DFT results

Task: estimate the DFT-HSE06 result for Ti2ZnSn [P4/mmm] (remark: without LO-TO splitting).
Answer: top zone-centre optical mode 293 1/cm

Q: What does optPBE-vdW give for Ag2AuIn [No. 123] (remark: without LO-TO splitting)?
A: The top zone-centre optical mode is 135 1/cm.

Q: What does MACE-MPA-0 (machine-learned potential) give for PtNi2Al [No. 119] (remark: without LO-TO splitting)?
A: The top zone-centre optical mode is 287 1/cm.

Q: What does rVV10 give for Cd2Sn2S3Te [No. 38] (remark: without LO-TO splitting)?
A: The top zone-centre optical mode is 226 1/cm.